Relaxed structures from a DFT study of an As vacancy near the interface of HfO2 on In-terminated InAs(001)

They can include metastable forms and reference structures, such as a clean host or a free molecule. Learned potentials proposed many of the starting structures, and made any amorphous part.

A periodic cell (As79H4Hf84In96O190, charge -2, net moment 1 μB), relaxed in HSE06:
453
Lattice="12.2171 12.2171 0 -12.2171 12.2171 0 -0.5656 0.4822 28.2393" pbc="T T T"
O -11.296 12.957 0.047
O 0.917 12.97 0.049
In -6.305 15.505 0.235
In 5.908 15.508 0.24
In -0.145 2.759 0.266
In -0.145 14.983 0.264
In -3.61 6.885 0.416
In -3.6 19.106 0.416
In -2.909 11.901 0.454
In 9.313 11.893 0.461
In 2.737 6.536 0.779
In -9.343 12.315 0.764
In 2.876 12.329 0.766
In 2.735 18.762 0.786
As -1.566 7.955 1.623
As -1.566 20.181 1.64
As 1.216 4.631 1.747
As -4.843 4.911 1.743
As -4.829 17.126 1.729
As -4.855 10.798 1.782
As 7.369 10.795 1.795
As -1.829 13.838 1.85
As 1.215 16.857 1.756
As -7.692 8.027 1.885
As 4.518 8.03 1.873
As 10.395 13.826 1.861
As -7.639 13.893 1.932
As 4.573 13.908 1.947
As 1.316 10.701 2.05
As 1.317 22.907 2.06
In -0.307 6.238 3.235
In -0.325 18.447 3.243
In 2.902 3.223 3.27
In -3.208 9.284 3.254
In 9.012 9.284 3.284
In -3.351 15.505 3.285
In 2.899 15.457 3.292
In 8.869 15.504 3.284
In -6.32 6.341 3.405
In 5.901 6.343 3.373
In -6.236 12.329 3.449
In 12.005 12.342 3.4
In -0.214 12.358 3.382
In 2.89 9.267 3.533
In 5.978 12.328 3.45
In 2.909 21.493 3.543
As 1.367 1.695 4.827
As -1.767 4.726 4.83
As 4.372 4.765 4.826
As -1.794 10.852 4.849
As 1.349 13.93 4.829
As 1.276 7.673 4.857
As -4.71 7.816 4.881
As 7.47 7.825 4.881
As 10.437 10.842 4.899
As -4.756 13.937 4.904
As 7.461 13.935 4.905
As -1.783 16.944 4.854
As 4.359 16.992 4.88
As 1.278 19.893 4.86
As 4.424 10.848 4.975
As -7.775 10.85 4.998
In -0.177 3.215 6.344
In -0.248 9.3 6.329
In 2.848 6.211 6.408
In -3.22 6.269 6.421
In -9.356 12.414 6.421
In -3.248 12.378 6.43
In 2.838 12.398 6.4
In -0.197 15.421 6.37
In 5.892 15.446 6.409
In -6.339 15.454 6.386
In -3.291 18.473 6.41
In 2.815 18.457 6.444
In -0.208 21.501 6.362
In -6.22 9.314 6.465
In 5.928 9.299 6.477
In 8.955 12.384 6.454
As 1.32 10.802 7.835
As -1.681 1.692 7.905
As 1.297 4.735 7.923
As -4.797 4.773 7.919
As -1.641 7.737 7.937
As 4.314 7.798 7.927
As -1.692 13.886 7.926
As 4.342 13.929 7.936
As -4.855 16.994 7.939
As -1.734 19.991 7.916
As 4.394 19.996 7.914
As 1.355 23.018 7.881
As -4.7 10.825 8.012
As 7.457 10.827 7.997
As -7.858 13.953 7.955
As 1.274 16.958 7.969
In -3.142 3.329 9.391
In -0.204 12.246 9.406
In 5.782 12.288 9.441
In -6.313 12.385 9.417
In -3.26 15.449 9.363
In -0.176 24.536 9.397
In 2.841 3.298 9.489
In -6.316 6.287 9.48
In 5.778 6.271 9.488
In 0.287 6.652 9.526
In 2.41 8.96 9.468
In -9.329 9.306 9.452
In -3.115 9.253 9.505
In 2.815 15.439 9.485
In -0.229 18.521 9.505
In -3.24 21.462 9.512
As 7.448 13.936 10.749
As 1.275 1.686 10.913
As -1.609 4.975 10.858
As 4.219 10.621 10.864
As 1.271 13.846 10.918
As -4.761 13.928 10.871
As -4.759 7.768 11.026
As -7.788 10.812 10.969
As -1.82 17.007 10.97
As 4.31 17.035 11.006
As -4.846 19.976 11.03
As 1.333 20.051 11.036
As -1.578 22.924 10.972
As 4.122 4.979 11.102
As -1.409 10.56 11.06
In -3.166 12.199 12.153
In 8.943 12.297 12.152
In 6.012 15.506 12.301
In -6.316 15.601 12.28
In -0.307 3.259 12.352
In 2.838 12.282 12.361
In -9.399 12.358 12.368
In -0.286 15.402 12.37
In -3.205 6.259 12.568
In 2.316 6.68 12.63
In -6.251 9.311 12.57
In 5.85 9.328 12.552
In -3.321 18.496 12.603
In 2.799 18.553 12.629
In -0.03 21.565 12.745
In 0.401 9.034 12.796
As 4.494 13.874 13.627
As -7.739 13.909 13.652
As -1.972 13.886 13.73
As 10.224 13.928 13.709
As 7.661 10.812 13.844
As -4.515 10.817 13.892
As 1.192 4.61 14.041
As 1.24 16.821 14.005
As -4.899 16.901 14.12
As 7.375 16.899 14.094
As -1.615 7.658 14.178
As -7.91 7.943 14.176
As 4.238 7.954 14.176
As -10.715 11.047 14.224
As -1.66 19.891 14.164
As 1.562 11.063 14.291
In -6.231 12.373 15.096
In 5.995 12.369 15.104
In -9.166 15.398 15.205
In 3.089 15.373 15.193
In -0.403 0.438 15.286
In -0.358 12.635 15.295
In -0.752 5.529 15.512
In -3.678 14.946 15.47
In 8.527 14.933 15.491
In -0.699 17.773 15.502
In -6.66 18.319 15.455
In 5.612 18.281 15.464
In -2.828 9.506 15.6
In -2.869 21.754 15.584
In -8.978 9.728 15.93
In 3.273 9.745 15.942
O -1.154 10.81 16.043
O 3.936 17.098 16.049
O -1.171 23.032 16.03
O 3.914 4.89 16.066
O -2.124 16.354 16.107
O -2.175 4.123 16.156
O -7.064 10.831 16.214
O 5.203 10.836 16.242
O -5.538 13.906 16.432
O 6.682 13.913 16.438
O -9.516 13.951 16.593
O 2.717 13.962 16.6
O -0.163 1.975 16.796
O -0.152 14.199 16.799
H -3.929 9.324 16.92
H 8.263 9.34 16.908
O -2.813 13.945 17.186
O 9.411 13.912 17.195
O 1.58 9.272 17.32
O 1.575 21.497 17.3
O 5.621 6.333 17.634
O -1.283 8.35 17.626
O 5.632 18.542 17.625
O -1.281 20.561 17.607
O -0.443 5.363 17.701
O -3.772 6.536 17.665
Hf -0.269 10.106 17.723
O -0.43 17.592 17.683
O -3.775 18.76 17.66
Hf -0.285 22.324 17.717
Hf -1.516 3.219 17.835
O -8.087 9.071 17.798
O 4.136 9.081 17.818
Hf -1.504 15.447 17.813
Hf -10.766 13.913 18.019
Hf 1.459 13.919 18.022
Hf 3.874 5.296 18.061
Hf 3.876 17.511 18.052
Hf -6.532 10.374 18.166
Hf 5.693 10.375 18.183
O -11.425 11.948 18.304
O 0.802 11.954 18.312
Hf -6.37 14.038 18.262
Hf 5.849 14.037 18.272
O -7.514 15.584 18.316
O 4.71 15.587 18.318
Hf -1.968 6.723 18.508
O -4.678 11.402 18.519
O 7.544 11.402 18.539
O -7.302 12.294 18.491
O 4.917 12.297 18.506
O 2.288 16.147 18.547
Hf -1.972 18.942 18.505
O 2.283 3.926 18.553
O -2.091 10.911 18.615
O 10.125 10.899 18.62
O 2.301 6.546 18.694
O 2.302 18.765 18.675
Hf -3.133 12.721 18.79
Hf 9.086 12.715 18.805
Hf -5.133 6.812 18.984
O -5.3 8.89 18.976
O 6.925 8.89 18.986
Hf -5.138 19.03 18.98
Hf 2.579 8.693 19.074
O -2.468 16.806 19.142
Hf 2.577 20.907 19.066
O 0.111 3.089 19.206
O -2.473 4.584 19.163
O 0.112 15.317 19.201
O -4.661 14.252 19.262
O 7.559 14.251 19.266
Hf 0.774 5.164 19.431
Hf 0.777 17.384 19.427
O -2.183 14.341 19.639
O 0.467 9.626 19.678
Hf -3.57 9.968 19.71
Hf 8.646 9.965 19.726
O -9.609 13.524 19.669
O 2.615 13.538 19.675
O 10.029 14.338 19.653
O 0.466 21.837 19.666
O -9.314 10.596 19.758
O 2.906 10.599 19.772
O -3.199 7.787 19.867
O -3.191 20.003 19.868
O 4.357 5.13 20.044
O -0.459 6.854 19.988
O 4.357 17.36 20.033
O -0.458 19.071 19.98
O -4.979 5.088 20.086
O -4.973 17.306 20.079
O -7.883 7.933 20.183
O 4.34 7.926 20.192
O -6.873 10.466 20.231
Hf -8.733 15.447 20.219
Hf 3.491 15.452 20.22
O 5.347 10.467 20.252
Hf -3.748 15.727 20.311
Hf 8.464 15.726 20.325
Hf -11.001 11.501 20.386
Hf 1.217 11.503 20.393
O -7.164 14.113 20.422
O 5.059 14.119 20.429
Hf -7.981 12.135 20.451
Hf 4.239 12.137 20.463
O -0.484 12.533 20.594
O 11.733 12.53 20.595
O 9.007 11.847 20.748
O -3.213 11.852 20.733
O 2.14 4.907 20.985
O 2.143 17.128 20.979
Hf -0.684 2.384 21.109
O 1.836 7.866 21.103
Hf -0.685 14.603 21.102
O 1.835 20.081 21.093
O -1.999 9.541 21.237
O -1.997 21.755 21.242
Hf -0.06 8.425 21.262
Hf -0.061 20.641 21.256
O -0.292 4.537 21.401
Hf 3.457 6.519 21.405
O -0.289 16.758 21.397
Hf 3.459 18.741 21.403
O -5.342 7.321 21.476
Hf -6.606 8.919 21.493
Hf 5.611 8.914 21.504
O -5.339 19.534 21.478
O -4.548 9.776 21.692
O 7.671 9.771 21.702
O 1.215 2.525 21.844
O -9.578 12.183 21.814
O 2.638 12.189 21.819
O 1.211 14.745 21.846
O -6.419 12.351 21.905
O 5.8 12.357 21.915
O -2.499 3.25 21.991
Hf -3.346 7.97 22.01
O -5.252 15.516 22.021
O -2.497 15.469 21.979
O 6.965 15.52 22.032
Hf -3.345 20.181 22.014
O -3.341 5.87 22.051
Hf -1.651 11.518 22.082
Hf 10.57 11.515 22.089
O -3.341 18.083 22.052
O 0.388 10.453 22.173
O 0.391 22.665 22.168
Hf -5.317 5.321 22.328
O -8.491 15.128 22.265
O 3.724 15.133 22.267
Hf -5.317 17.533 22.324
O -7.222 17.843 22.509
O 4.995 17.843 22.507
Hf -6.71 14.185 22.587
Hf 5.505 14.189 22.598
O -1.057 1.177 22.71
O -1.363 7.463 22.656
O -1.059 13.397 22.706
O -1.359 19.675 22.653
Hf -1.661 5.103 22.812
O -7.996 8.069 22.774
O 4.222 8.066 22.784
Hf -1.659 17.32 22.809
Hf 1.413 4.47 22.876
Hf 1.416 16.689 22.871
O -6.636 10.111 23.232
O 5.581 10.112 23.24
Hf -5.073 11.415 23.163
Hf 7.145 11.416 23.169
Hf -9.895 13.676 23.219
Hf 2.319 13.68 23.223
O 2.723 5.895 23.3
O 2.724 18.115 23.296
O -3.19 12.254 23.417
O 9.03 12.252 23.427
O 0.078 5.632 23.831
O 0.081 17.847 23.83
O -3.616 8.073 23.975
Hf -2.387 14.164 23.991
Hf 9.831 14.165 23.994
O -3.612 20.29 23.977
O -1.142 3.522 24.136
O -1.38 10.631 24.055
O -8.131 13.275 24.086
O -5.516 13.293 24.079
O 4.084 13.284 24.091
O 6.701 13.292 24.088
O -1.146 15.74 24.133
O -1.377 22.843 24.057
O 1.884 3.17 24.315
O -5.354 5.354 24.341
O -11.204 12.645 24.347
O 1.881 15.393 24.316
O -5.351 17.573 24.337
Hf 4.514 6.165 24.416
Hf 0.715 10.603 24.38
O 1.011 12.649 24.35
Hf 4.513 18.38 24.415
Hf 0.718 22.817 24.38
Hf -7.957 9.262 24.557
Hf 4.258 9.264 24.564
O -2.391 5.751 24.681
O 0.377 8.599 24.712
O -9.476 10.589 24.707
O 2.74 10.592 24.712
O -2.387 17.971 24.679
O 0.382 20.813 24.711
Hf -1.631 7.84 24.802
Hf -1.628 20.058 24.802
O -3.838 15.248 24.893
O 8.38 15.245 24.899
O -4.472 10.543 24.969
O 7.747 10.543 24.974
O -6.463 7.826 25.058
O 5.754 7.828 25.065
O 3.182 7.661 25.265
O 3.184 19.876 25.263
O -8.092 16.776 25.401
O 4.124 16.775 25.401
O -1.58 13.168 25.529
O 10.64 13.166 25.531
Hf -0.64 4.818 25.719
Hf -4.743 8.585 25.725
Hf 7.477 8.584 25.727
Hf -2.614 11.209 25.661
Hf 9.606 11.208 25.664
Hf -0.639 17.037 25.715
Hf -3.964 4.879 25.885
Hf -3.962 17.097 25.882
O -2.53 9.138 26.041
Hf -8.315 12.254 25.995
Hf 3.902 12.257 26.002
Hf -5.217 14.045 25.95
Hf 7.004 14.043 25.959
O -2.526 21.354 26.043
Hf 1.341 7.38 26.113
O -7.19 10.432 26.064
O 5.025 10.434 26.071
Hf 1.344 19.598 26.115
O 1.367 5.348 26.186
O -0.689 6.828 26.244
O 1.369 17.567 26.189
O -0.686 19.046 26.244
Hf 2.543 3.683 26.282
O 0.23 11.123 26.332
Hf -11.864 13.227 26.298
Hf 0.349 13.228 26.3
Hf 2.541 15.9 26.283
O 0.234 23.337 26.33
O -9.788 13.675 26.464
O 2.426 13.676 26.468
O 0.26 3.131 26.58
O -4.133 6.76 26.624
O 0.26 15.352 26.577
O -4.129 18.978 26.624
O -3.993 12.719 26.653
O 8.226 12.716 26.661
O -6.932 13.457 26.676
O 5.285 13.462 26.68
O -2.191 4.354 26.963
O -5.316 15.859 26.968
O 6.901 15.859 26.976
O -2.191 16.573 26.959
H 2.875 6.717 27.427
H 2.877 18.938 27.436
O -5.305 8.898 27.664
O 6.92 8.902 27.666
O -2.128 11.181 27.674
O 10.094 11.177 27.677
O 0.993 8.454 27.759
O 0.996 20.673 27.76
O -8.721 11.5 27.858
O 3.504 11.513 27.868
O -8.809 16.276 27.968
O 3.405 16.277 27.969
In -0.4 10.034 28.201
In -7.041 10.117 28.224
In 5.179 10.116 28.229
In -0.393 22.252 28.201

A periodic cell (As79H4Hf84In96O190, charge -3), relaxed in HSE06:
453
Lattice="12.2171 12.2171 0 -12.2171 12.2171 0 -0.5656 0.4822 28.2393" pbc="T T T"
O 0.923 12.955 0.048
O -11.276 12.958 0.053
In -6.3 15.488 0.233
In 5.91 15.508 0.239
In -0.112 2.749 0.281
In -0.139 14.966 0.271
In -3.599 6.891 0.414
In 9.322 11.897 0.446
In -3.601 19.09 0.411
In -2.899 11.886 0.458
In 2.75 6.532 0.777
In -9.328 12.306 0.771
In 2.879 12.318 0.767
In 2.755 18.737 0.771
As -1.551 7.949 1.628
As -1.54 20.153 1.602
As -4.832 4.91 1.733
As -4.822 17.105 1.73
As 1.238 4.625 1.757
As -4.83 10.774 1.799
As 7.383 10.793 1.784
As 1.23 16.837 1.75
As -7.681 8.014 1.871
As 4.536 8.017 1.874
As -1.809 13.809 1.867
As 10.403 13.824 1.852
As -7.62 13.881 1.938
As 4.58 13.9 1.939
As 1.33 22.883 2.039
As 1.329 10.685 2.055
In -0.299 6.226 3.241
In 9.053 9.272 3.237
In -0.305 18.433 3.232
In 2.929 3.218 3.282
In -3.169 9.272 3.289
In 2.902 15.432 3.297
In -3.334 15.484 3.286
In 8.877 15.504 3.278
In -6.304 6.34 3.398
In 5.909 6.32 3.381
In -0.201 12.323 3.416
In 5.986 12.325 3.442
In 12.019 12.321 3.37
In 2.914 9.259 3.537
In -6.214 12.311 3.452
In 2.918 21.473 3.531
As 1.383 1.658 4.793
As -1.76 4.714 4.832
As 7.54 7.798 4.825
As -1.749 16.918 4.841
As 4.377 4.761 4.857
As 1.297 7.661 4.857
As -4.693 7.799 4.889
As -1.731 10.795 4.922
As 10.457 10.824 4.87
As -4.728 13.909 4.907
As 1.377 13.889 4.853
As 7.471 13.931 4.893
As 4.353 16.999 4.857
As 1.284 19.884 4.854
As -7.763 10.825 4.984
As 4.447 10.842 4.975
In -0.156 3.173 6.307
In 2.835 6.22 6.444
In -3.199 6.265 6.441
In -0.162 9.239 6.43
In 6.025 9.292 6.4
In -3.221 12.35 6.444
In 2.844 12.344 6.449
In -9.346 12.388 6.404
In 8.98 12.365 6.423
In -6.314 15.431 6.388
In -0.177 15.393 6.374
In 5.883 15.453 6.374
In 2.817 18.449 6.444
In -3.25 18.453 6.394
In -0.201 21.494 6.36
In -6.211 9.3 6.467
As 4.473 7.763 7.829
As -1.674 1.672 7.878
As 1.29 4.668 7.893
As -1.65 13.843 7.938
As -7.849 13.92 7.927
As 4.355 13.939 7.917
As -4.795 16.961 7.912
As 7.404 16.979 7.899
As -1.728 19.988 7.915
As 4.394 19.988 7.915
As 1.356 23.015 7.877
As -1.613 7.68 8.005
As 1.437 10.701 7.962
As -4.687 10.799 8.017
As 7.487 10.831 7.972
As 1.279 16.949 7.97
In -3.23 3.228 9.346
In -0.164 12.199 9.435
In -6.308 12.371 9.408
In 5.884 12.383 9.409
In -3.229 15.418 9.364
In -0.167 24.545 9.403
In 2.892 3.29 9.48
In 5.823 6.203 9.474
In -3.108 9.237 9.533
In -9.329 9.303 9.454
In 2.825 15.43 9.484
In -0.231 18.512 9.509
In 5.901 18.492 9.481
In -3.246 21.453 9.519
In -0.056 6.176 9.647
In 3.011 9.141 9.559
As 7.463 13.924 10.807
As 1.27 1.708 10.907
As -4.791 13.948 10.863
As 1.276 13.85 10.925
As -1.857 4.738 10.966
As -4.778 7.767 11.035
As 7.357 7.764 11.032
As -7.797 10.817 10.966
As 4.479 10.839 10.966
As -1.826 17.006 10.975
As 4.308 17.031 11.009
As 1.332 20.046 11.036
As -1.564 22.911 10.961
As 4.102 5.017 11.056
As -1.46 10.594 11.094
In 1.799 7.394 11.384
In -3.212 12.237 12.15
In 8.974 12.269 12.176
In -6.371 15.632 12.244
In 6 15.508 12.32
In -0.27 3.255 12.449
In 2.826 12.299 12.392
In -9.397 12.388 12.361
In -0.296 15.401 12.376
In -3.262 6.274 12.622
In -6.264 9.325 12.573
In -3.355 18.487 12.608
In 2.795 18.55 12.635
In 5.869 9.293 12.663
In -0.031 21.558 12.754
In 0.223 9.105 12.977
As -2.005 13.91 13.738
As 4.489 13.884 13.658
As 10.229 13.902 13.738
As -7.788 13.965 13.664
As 1.227 4.868 13.856
As 7.694 10.811 13.884
As -4.551 10.851 13.9
As 4.036 7.948 14.012
As 1.231 16.822 14.01
As -4.966 16.927 14.115
As 7.347 16.889 14.126
As -7.915 7.945 14.18
As -10.709 11.05 14.216
As -1.677 19.891 14.161
As -1.71 7.64 14.284
As 1.536 11.097 14.329
In -6.283 12.411 15.084
In 6.006 12.369 15.111
In -9.336 15.494 15.111
In 3.085 15.389 15.207
In -0.396 0.426 15.305
In -0.387 12.653 15.293
In 5.418 6.184 15.359
In -0.711 5.447 15.476
In 8.524 14.917 15.498
In -3.712 14.987 15.468
In -0.708 17.788 15.501
In 5.6 18.286 15.48
In -2.896 9.534 15.635
In -2.867 21.755 15.604
In -8.983 9.736 15.928
In 3.311 9.689 15.897
O -1.184 10.817 16.04
O -1.162 23.022 16.043
O 3.861 4.902 16.055
O -2.137 16.372 16.11
O 3.915 17.118 16.066
O -2.192 4.111 16.167
O -7.079 10.85 16.213
O 5.221 10.836 16.249
O -5.544 13.916 16.433
O 6.677 13.917 16.45
O -9.587 14.031 16.529
O 2.715 13.98 16.616
O -0.191 1.968 16.818
O -0.163 14.212 16.804
H 8.3 9.323 16.956
H -3.979 9.409 16.98
O 9.393 13.905 17.216
O -2.829 13.966 17.186
O 1.576 9.271 17.311
O 1.577 21.501 17.307
O 5.598 6.342 17.6
O -1.299 8.374 17.643
O 5.625 18.551 17.64
O -1.275 20.563 17.623
O -0.451 5.353 17.702
O -3.784 6.545 17.663
Hf -0.266 10.116 17.706
O -0.433 17.599 17.686
O -3.775 18.764 17.652
Hf -0.282 22.327 17.727
Hf -1.533 3.216 17.845
O -8.086 9.08 17.8
O 4.135 9.079 17.815
Hf -1.514 15.459 17.809
Hf 3.871 5.29 18.033
Hf -10.767 13.947 18.008
Hf 1.448 13.925 18.025
Hf 3.871 17.52 18.067
Hf -6.531 10.385 18.161
Hf 5.687 10.375 18.183
O -11.421 11.958 18.303
O 0.796 11.959 18.309
Hf -6.369 14.048 18.259
Hf 5.841 14.043 18.277
O -7.521 15.587 18.315
O 4.702 15.594 18.328
Hf -1.97 6.723 18.484
O -4.685 11.418 18.533
O -7.306 12.305 18.485
O 4.915 12.3 18.51
Hf -1.979 18.947 18.511
O 2.272 3.92 18.555
O -2.094 10.932 18.612
O 10.126 10.906 18.636
O 7.54 11.395 18.553
O 2.282 16.153 18.559
O 2.297 6.543 18.69
O 2.297 18.772 18.686
Hf -3.138 12.735 18.788
Hf 9.078 12.713 18.821
Hf -5.163 19.023 18.942
Hf -5.133 6.819 18.994
O -5.311 8.897 18.996
O 6.913 8.881 18.991
Hf 2.572 8.694 19.054
O -2.469 16.817 19.149
Hf 2.58 20.915 19.069
O 0.099 3.094 19.214
O -2.49 4.585 19.169
O 0.105 15.325 19.203
O -4.664 14.268 19.265
O 7.546 14.25 19.283
Hf 0.77 5.168 19.424
Hf 0.77 17.39 19.431
O -2.188 14.35 19.643
O 0.461 9.634 19.669
Hf -3.565 9.974 19.7
Hf 8.642 9.958 19.725
O -9.607 13.527 19.656
O 2.603 13.535 19.677
O 10.017 14.339 19.669
O 0.468 21.846 19.673
O -9.314 10.601 19.762
O 2.903 10.598 19.768
O -3.201 7.785 19.863
O -3.196 20.007 19.87
O 4.351 5.135 20.037
O -0.466 6.855 19.976
O 4.35 17.359 20.049
O -0.46 19.076 19.987
O -4.989 5.091 20.094
O -4.982 17.316 20.069
O -7.884 7.934 20.182
O 4.339 7.926 20.191
O -6.878 10.477 20.227
Hf -8.732 15.459 20.215
Hf 3.477 15.454 20.228
O 5.343 10.468 20.256
Hf -3.751 15.739 20.315
Hf 8.456 15.727 20.333
Hf -11 11.52 20.372
Hf 1.216 11.507 20.383
Hf -7.982 12.145 20.447
O -7.165 14.121 20.422
O 5.045 14.121 20.437
Hf 4.235 12.134 20.463
O -0.485 12.538 20.592
O 11.725 12.532 20.6
O -3.214 11.857 20.737
O 8.996 11.844 20.77
O 2.135 4.905 20.985
O 2.135 17.139 20.987
Hf -0.69 2.389 21.113
O 1.829 7.865 21.094
Hf -0.686 14.607 21.101
O 1.835 20.089 21.101
Hf -0.064 8.425 21.244
O -2 9.545 21.23
O -1.998 21.755 21.249
Hf -0.061 20.647 21.26
O -0.296 4.541 21.407
Hf 3.452 6.519 21.395
O -0.292 16.76 21.403
Hf 3.455 18.748 21.408
O -5.343 7.324 21.477
Hf -6.604 8.927 21.483
Hf 5.607 8.91 21.5
O -5.342 19.534 21.502
O -4.546 9.78 21.688
O 7.669 9.766 21.701
O 1.208 2.526 21.85
O -9.578 12.195 21.809
O 2.635 12.189 21.82
O 1.215 14.752 21.841
O -6.416 12.357 21.901
O 5.803 12.359 21.91
O -2.504 3.254 22
Hf -3.346 7.973 22.002
O -5.252 15.522 22.017
O -2.496 15.466 21.985
O 6.958 15.524 22.038
O -3.34 18.074 22.044
Hf -3.347 20.175 22.011
O -3.344 5.873 22.055
Hf -1.648 11.521 22.077
Hf 10.573 11.514 22.093
O 0.387 10.456 22.168
O 0.392 22.672 22.171
Hf -5.32 5.326 22.33
O -8.493 15.129 22.265
O 3.72 15.142 22.276
Hf -5.323 17.54 22.322
O -7.23 17.839 22.508
O 4.993 17.852 22.512
O -1.363 7.466 22.65
Hf -6.71 14.19 22.584
Hf 5.5 14.19 22.598
O -1.063 1.179 22.714
O -1.049 13.397 22.707
O -1.361 19.671 22.655
Hf -1.666 5.104 22.815
O -7.993 8.079 22.77
O 4.218 8.067 22.782
Hf -1.659 17.319 22.813
Hf 1.408 4.474 22.876
Hf 1.415 16.693 22.877
O -6.629 10.115 23.228
O 5.58 10.116 23.236
Hf -5.067 11.418 23.151
Hf 7.15 11.413 23.153
Hf -9.893 13.68 23.219
Hf 2.317 13.682 23.22
O 2.716 5.901 23.297
O 2.725 18.118 23.305
O -3.184 12.257 23.418
O 9.034 12.245 23.452
O 0.074 5.635 23.837
O 0.081 17.85 23.836
O -3.614 8.075 23.97
Hf -2.381 14.164 23.987
Hf 9.834 14.165 24.005
O -3.61 20.283 23.977
O -1.141 3.523 24.142
O -1.377 10.63 24.052
O -8.127 13.277 24.085
O -5.513 13.293 24.076
O 4.082 13.282 24.089
O 6.701 13.292 24.082
O -1.14 15.74 24.137
O -1.37 22.839 24.061
O 1.883 3.175 24.317
O -5.362 5.357 24.346
O -11.202 12.646 24.347
O 1.876 15.391 24.319
O -5.348 17.568 24.334
Hf 4.504 6.168 24.411
Hf 0.717 10.601 24.37
O 1.014 12.647 24.35
Hf 4.519 18.378 24.421
Hf 0.727 22.817 24.372
Hf -7.949 9.263 24.552
Hf 4.26 9.265 24.559
O -2.393 5.754 24.682
O 0.38 8.599 24.711
O -9.467 10.592 24.703
O 2.742 10.593 24.709
O -2.388 17.967 24.682
O 0.386 20.812 24.707
Hf -1.629 7.839 24.796
Hf -1.625 20.055 24.8
O -3.833 15.242 24.892
O 8.378 15.248 24.898
O -4.466 10.546 24.962
O 7.742 10.534 24.965
O -6.459 7.828 25.057
O 5.752 7.825 25.06
O 3.179 7.664 25.264
O 3.191 19.879 25.262
O -8.097 16.781 25.401
O 4.125 16.77 25.403
O -1.577 13.166 25.528
O 10.647 13.165 25.538
Hf 9.599 11.205 25.65
Hf -0.645 4.818 25.724
Hf -4.737 8.588 25.718
Hf 7.477 8.579 25.722
Hf -2.61 11.207 25.658
Hf -0.64 17.033 25.721
Hf -3.964 4.88 25.889
Hf -5.209 14.037 25.947
Hf -3.964 17.092 25.878
O -2.528 9.136 26.036
Hf -8.307 12.254 25.991
Hf 3.902 12.252 25.998
Hf 7 14.042 25.951
O -2.526 21.353 26.039
Hf 1.34 7.378 26.113
O -7.181 10.434 26.061
O 5.027 10.431 26.07
Hf 1.349 19.591 26.105
O 1.364 5.347 26.195
O -0.69 6.831 26.244
O 1.368 17.561 26.191
O -0.685 19.045 26.244
Hf 2.542 3.682 26.282
O 0.236 11.118 26.328
Hf -11.857 13.219 26.3
Hf 0.352 13.222 26.298
Hf 2.542 15.895 26.284
O 0.256 23.333 26.331
O -9.782 13.673 26.459
O 2.429 13.673 26.468
O 0.26 3.128 26.583
O -4.133 6.762 26.623
O 8.225 12.715 26.649
O 0.26 15.346 26.583
O -4.132 18.97 26.62
O -3.989 12.712 26.659
O -6.926 13.458 26.674
O 5.285 13.457 26.676
O -2.198 4.359 26.961
O -5.314 15.851 26.964
O 6.898 15.857 26.973
O -2.191 16.568 26.963
H 2.883 6.714 27.424
H 2.893 18.926 27.42
O -5.293 8.904 27.66
O 6.923 8.892 27.664
O -2.119 11.173 27.671
O 10.102 11.178 27.664
O 1 8.449 27.761
O 1.012 20.659 27.753
O -8.702 11.501 27.859
O 3.507 11.505 27.865
O -8.804 16.264 27.968
O 3.405 16.278 27.97
In -0.389 10.033 28.199
In -7.028 10.115 28.222
In 5.187 10.112 28.227
In -0.388 22.237 28.182
